DFT results

(dimethylamino)dimethyl(octyl)silane adsorbed on amorphous SiO₂ with 4.1 OH per 100 Å² of surface (surface cell area 2.90 nm², p = 10 Pa) was studied in transition-state theory on optB88-vdW//r2SCAN+rVV10 (remark: not checked against measurements; crowded by its periodic images; one patch of a glass that a learned potential made; the slab has a lower form), where its log10(θ) at adsorption-desorption equilibrium for the intact molecule, 250 °C, reactions ignored equals -0.6. RuO4 adsorbed on a full inhibitor layer of hexanethiol (bound by HexSH → C6H13S* + ½ H2; 5.7 per nm²), less one molecule per cell, on clean (0001) facet of Ru (surface cell area 1.57 nm², p = 10 Pa) was studied in transition-state theory on rev-vdW-DF2//r2SCAN+rVV10 (remark: not checked against measurements; with estimated vibrations), where its log10(θ) at adsorption-desorption equilibrium for the intact molecule, 250 °C, reactions ignored equals 0.0. MoO2Cl2 adsorbed on a full inhibitor layer of pinacolborane (bound by HBpin + H* → BC6H12O2* + H2; 1.7 per nm²) on amorphous Si₃N₄ with 4.3 NH₂ and 4.3 NH per 100 Å² of surface (surface cell area 1.16 nm², p = 10 Pa) was studied in transition-state theory on rev-vdW-DF2//r2SCAN+rVV10 (remark: not checked against measurements; one patch of a glass that a learned potential made; the slab has a lower form; with estimated vibrations), where its log10(θ) at adsorption-desorption equilibrium for the intact molecule, 400 °C, reactions ignored equals -9.7. HfI4 adsorbed on a full inhibitor layer of butylphosphonic acid (bound by BuPO3H2 → PC4H10O3* + ½ H2; 5.4 per nm²) on clean (110) facet of W (surface cell area 1.48 nm², p = 10 Pa) was studied in transition-state theory on optB88-vdW//r2SCAN+rVV10 (remark: not checked against measurements; with estimated vibrations), where its log10(θ) at adsorption-desorption equilibrium for the intact molecule, 250 °C, reactions ignored equals -7.4.